{"compound": "diamond cubic Si", "space_group": "Fd-3m", "system": "interstitial Re, charge 0, spin 1/2, about D2 symmetry, nucleus: Si with 4 Si at 2.35 to 2.36 Å, 5.95 Å from the atom with the most spin, mean of 4 alike", "method": "PBEsol on HSE06 geometries", "remark": "not a gapped ground state in this method; sensitive to the k-mesh", "net spin on the atom (in its Voronoi cell) [electrons]": 0.010}
{"compound": "4H-SiC", "system": "C-O pair (Cᵢ–Oᵢ), 4H polytype, charge -1, spin 1/2, about Cs symmetry, nucleus: Si with 4 C at 1.82 to 1.93 Å and 1 O at 1.93 Å, 1.82 Å from the atom with the most spin", "method": "PBEsol on HSE06 geometries", "net spin on the atom (in its Voronoi cell) [electrons]": 0.027}
{"compound": "monoclinic HfO₂", "system": "Si-vacancy pair (SiHf–VO), charge -1, spin 1/2, on the O site with 3 Hf at a mean 2.08 Å, about C1 symmetry, nucleus: Hf with 7 O at 2.03 to 2.25 Å, 3.41 Å from the atom with the most spin", "method": "DD-PBE0 on HSE06 geometries", "net spin on the atom (in its Voronoi cell) [electrons]": 0.009}